Computed values

## CsYHgSe3 [Cmcm], (110) surface, 4.1 Å film
DFT-r2SCAN results
calculated E_gap: 2.23 eV
experiment: bulk CsYHgSe3 (orthorhombic, Cmcm): band gap 2.54 eV (single crystal, (001) face, measured on (001) crystal face)